DFT results

Compound & Space group & Case & Method & Remark & Result \\
\hline
In2S3 & I41/amd & Zn on In's site, site 8e at 0 0.25 0.2 & r2SCAN with HSE06 band edges & - & E(0/-) - E$_{VBM}$ 0.55 eV; E$_{CBM}$ - E(0/-) 1.32 eV \\
Ag$_{2}$GaInSe$_{4}$ & I-4 & vacancy on the Se sublattice ($\mathrm{V_{Se}}$) & r2SCAN+rVV10 with HSE06 band edges & further charges may be stable & E(2+/0) - E$_{VBM}$ 0.26 eV; E$_{CBM}$ - E(2+/0) 0.92 eV; E(0/-) - E$_{VBM}$ 1.12 eV; E$_{CBM}$ - E(0/-) 0.06 eV \\
beta-MoSi2 & P6222 & Sb on Si's site & HSE06 & - & E(+/0) - E$_{VBM}$ 0.54 eV; E$_{CBM}$ - E(+/0) 0.00 eV \\
HZO & Pc & Ta on the Hf site ($\mathrm{Ta_{Hf}}$), atomically ordered alloy & HSE06 & some electrons of Ta_Hf(-3) may be the host's own & E(-/3-) - E$_{VBM}$ 5.14 eV; E$_{CBM}$ - E(-/3-) 0.44 eV \\
m-zirconium oxide & - & Nb on the Zr site ($\mathrm{Nb_{Zr}}$) & PBE0 & - & E(+/0) - E$_{VBM}$ 4.17 eV; E(0/-) - E$_{VBM}$ 4.82 eV \\
Ag$_{3}$BiO$_{3}$ & I4$_{1}$ & interstitial H atom ($\mathrm{H_{i}}$) & r2SCAN with HSE06 band edges & further charges may be stable & E(+/-) - E$_{VBM}$ 2.03 eV; E$_{CBM}$ - E(+/-) 0.58 eV \\
CuGa2AsS2 & I-4m2 & Cu vacancy & HSE06 & - & E(0/-) - E$_{VBM}$ 0.07 eV; E$_{CBM}$ - E(0/-) 1.09 eV \\
anatase titania & I4$_{1}$/amd & Mg–Al complex ($\mathrm{Mg_{Ti}}$–$\mathrm{Al_{Ti}}$) & HSE06 & the host may rearrange around Al_Ti–Mg_Ti(0) & E(0/3-) - E$_{VBM}$ 1.51 eV; E$_{CBM}$ - E(0/3-) 2.14 eV \\